First-principles data

## HgCdTe2 [P3m1]
r2SCAN+rVV10 results
mean phonon frequency (Hg): 58 cm-1
mean phonon frequency (Cd): 94 cm-1
mean phonon frequency (Te): 108 cm-1

## tetragonal Ag3Ga2AlSe6 [I-4, #82]
r2SCAN meta-GGA results
mean phonon frequency (Ag): 72 cm-1
mean phonon frequency (Ga): 173 cm-1
mean phonon frequency (Al): 307 cm-1
mean phonon frequency (Se): 152 cm-1

## cubic CaGd2O4 [Fd-3m, #227]
r2SCAN meta-GGA results
mean phonon frequency (Ca): 214 cm-1
mean phonon frequency (Gd): 139 cm-1
mean phonon frequency (O): 369 cm-1

## tetragonal KLiSe [P4/nmm, #129]
r2SCAN meta-GGA results
mean phonon frequency (K): 115 cm-1
mean phonon frequency (Li): 307 cm-1
mean phonon frequency (Se): 109 cm-1

## cubic CdPo [F-43m, #216]
r2SCAN+rVV10 results
mean phonon frequency (Cd): 92 cm-1
mean phonon frequency (Po): 76 cm-1

## trigonal Ag2ScAlO4 [P-3m1, #164]
r2SCAN meta-GGA results
mean phonon frequency (Ag): 121 cm-1
mean phonon frequency (Sc): 310 cm-1
mean phonon frequency (Al): 355 cm-1
mean phonon frequency (O): 458 cm-1

## hexagonal SrRu2O6 [P63/mcm, #193]
r2SCAN meta-GGA results
mean phonon frequency (Sr): 125 cm-1
mean phonon frequency (Ru): 252 cm-1
mean phonon frequency (O): 435 cm-1

## monoclinic ordered BaSe0.25S0.75 [P2/m, #10]
r2SCAN+rVV10 results
mean phonon frequency (Ba): 91 cm-1
mean phonon frequency (Se): 117 cm-1
mean phonon frequency (S): 177 cm-1

## Tl2Au4S3 [Pmmn]
r2SCAN meta-GGA results
mean phonon frequency (Tl): 42 cm-1
mean phonon frequency (Au): 78 cm-1
mean phonon frequency (S): 275 cm-1

## pyrochlore Nd2Sn2O7
r2SCAN meta-GGA results
mean phonon frequency (Nd): 133 cm-1
mean phonon frequency (Sn): 215 cm-1
mean phonon frequency (O): 428 cm-1

## orthorhombic BaIn2O4 [Pnma, #62]
r2SCAN meta-GGA results
mean phonon frequency (Ba): 122 cm-1
mean phonon frequency (In): 167 cm-1
mean phonon frequency (O): 379 cm-1

## V3Co [Pm-3n]
r2SCAN meta-GGA results
mean phonon frequency (V): 242 cm-1
mean phonon frequency (Co): 211 cm-1

## tetragonal AgCd2InSe4 [I-42m, #121]
r2SCAN+rVV10 results
mean phonon frequency (Ag): 74 cm-1
mean phonon frequency (Cd): 98 cm-1
mean phonon frequency (In): 124 cm-1
mean phonon frequency (Se): 148 cm-1

## orthorhombic ordered CsBr0.8Cl0.2 [Immm, #71]
r2SCAN+rVV10 results
mean phonon frequency (Cs): 54 cm-1
mean phonon frequency (Br): 70 cm-1
mean phonon frequency (Cl): 100 cm-1

## melilite-type Nd2Be2SiO7
r2SCAN meta-GGA results
mean phonon frequency (Nd): 149 cm-1
mean phonon frequency (Be): 659 cm-1
mean phonon frequency (Si): 586 cm-1
mean phonon frequency (O): 483 cm-1

## Ca2MnAs2 [Ibam]
r2SCAN meta-GGA results
mean phonon frequency (Ca): 162 cm-1
mean phonon frequency (Mn): 183 cm-1
mean phonon frequency (As): 141 cm-1

## tetragonal BaSi2As2 [P42mc, #105]
r2SCAN+rVV10 results
mean phonon frequency (Ba): 78 cm-1
mean phonon frequency (Si): 316 cm-1
mean phonon frequency (As): 156 cm-1

## monoclinic Ba2B2O5 [P21/c, #14]
r2SCAN meta-GGA results
mean phonon frequency (Ba): 101 cm-1
mean phonon frequency (B): 882 cm-1
mean phonon frequency (O): 452 cm-1

## trigonal BaGeV2O8 [P-3, #147]
r2SCAN meta-GGA results
mean phonon frequency (Ba): 81 cm-1
mean phonon frequency (Ge): 271 cm-1
mean phonon frequency (V): 430 cm-1
mean phonon frequency (O): 448 cm-1

## monoclinic CdAl4O7 [C2/c, #15]
r2SCAN meta-GGA results
mean phonon frequency (Cd): 127 cm-1
mean phonon frequency (Al): 474 cm-1
mean phonon frequency (O): 497 cm-1

## cubic Mg3Mn2Al18 [Fd-3m, #227]
r2SCAN meta-GGA results
mean phonon frequency (Mg): 183 cm-1
mean phonon frequency (Mn): 205 cm-1
mean phonon frequency (Al): 244 cm-1

## triclinic CaAg2ZnF8 [P-1, #2]
r2SCAN meta-GGA results
mean phonon frequency (Ag): 150 cm-1
mean phonon frequency (Ca): 220 cm-1
mean phonon frequency (Zn): 184 cm-1
mean phonon frequency (F): 257 cm-1

## delafossite CuAlO2 [R-3m, #166]
r2SCAN meta-GGA results
mean phonon frequency (Cu): 174 cm-1
mean phonon frequency (Al): 432 cm-1
mean phonon frequency (O): 537 cm-1

## monoclinic LaCuTe2 [P2/m, #10]
r2SCAN+rVV10 results
mean phonon frequency (La): 106 cm-1
mean phonon frequency (Cu): 110 cm-1
mean phonon frequency (Te): 104 cm-1

## trigonal CaZnCoF6 [P-31c, #163]
r2SCAN+U results
mean phonon frequency (Ca): 226 cm-1
mean phonon frequency (Zn): 191 cm-1
mean phonon frequency (Co): 220 cm-1
mean phonon frequency (F): 278 cm-1

## trigonal ZnPtSbO6 [P-31c, #163]
r2SCAN meta-GGA results
mean phonon frequency (Zn): 135 cm-1
mean phonon frequency (Pt): 205 cm-1
mean phonon frequency (Sb): 208 cm-1
mean phonon frequency (O): 466 cm-1

## tetragonal Sr4SnTe5 [I4, #79]
r2SCAN+rVV10 results
mean phonon frequency (Sr): 107 cm-1
mean phonon frequency (Sn): 72 cm-1
mean phonon frequency (Te): 88 cm-1

## trigonal Sr3Al2TiO9 [P-3m1, #164]
r2SCAN meta-GGA results
mean phonon frequency (Sr): 133 cm-1
mean phonon frequency (Al): 366 cm-1
mean phonon frequency (Ti): 232 cm-1
mean phonon frequency (O): 392 cm-1

## tetragonal Al2SiO [I-42d, #122]
r2SCAN meta-GGA results
mean phonon frequency: 310 cm-1
Debye temperature of the mean phonon frequency: 594 K
widest phonon gap: 0 cm-1
zero point energy: 57.6 meV/atom
isochoric specific heat at 298 K: 0.829 J/(g K)

## BiSnO2F [P21/m]
r2SCAN meta-GGA results
mean phonon frequency (Bi): 101 cm-1
mean phonon frequency (Sn): 136 cm-1
mean phonon frequency (O): 387 cm-1
mean phonon frequency (F): 228 cm-1

## VCr2C [Cmcm]
r2SCAN meta-GGA results
mean phonon frequency (V): 233 cm-1
mean phonon frequency (Cr): 287 cm-1
mean phonon frequency (C): 520 cm-1

## Ag4HgGe2S7 [Cc]
r2SCAN meta-GGA results
mean phonon frequency (Ag): 66 cm-1
mean phonon frequency (Hg): 52 cm-1
mean phonon frequency (Ge): 200 cm-1
mean phonon frequency (S): 247 cm-1